## GaAl2B2As5 (R3m)
DFT-PBEsol results
lowest zone-center optical phonon frequency (negative if imaginary): 48.00 cm⁻¹